Simulation summary

When I substituting for Te (site 1 of 2) in PbSn5Te6 [C2/m] (1 in 18) is calculated with r2SCAN, the calculated gap between the highest occupied and lowest unoccupied levels is 0.000 eV.
When Pd substituting for Pt in YPt2B [P3212] (1 in 18) is calculated with r2SCAN, the calculated gap between the highest occupied and lowest unoccupied levels is 0.000 eV.
When Sb substituting for Ge in stannite Cu2ZnGeSe4 [I-42m] (1 in 4) is calculated with PBEsol, the calculated gap between the highest occupied and lowest unoccupied levels is 0.000 eV.
When Ge6Si9Sb [P1] (close pair) is calculated with TM, the calculated gap between the highest occupied and lowest unoccupied levels is 0.000 eV.